When W2TaN3 (space group #8) is calculated with HSE06, the DOS near EF (about ±0.2 eV) is 0.373 states/eV per atom.